Simulation summary

| formula | theory | remark | result |
|---|---|---|---|
| CH3CH2CH adsorbed on Ru(10-11) | r²SCAN+rVV10//rev-vdW-DF2 | the same calculation in rev-vdW-DF2 missed its lab check; some starts fell apart, so it may be short-lived | E$_{f}$ (vs. CH$_{4}$(g), H$_{2}$(g)) 1.31 eV |
| CCCHCH(O)O on W(110) | r²SCAN+rVV10//rev-vdW-DF2 | the same calculation in rev-vdW-DF2 missed its lab check | ΔE$_{f}$ (vs. CH$_{4}$(g), H$_{2}$O(g), H$_{2}$(g)) 2.24 eV |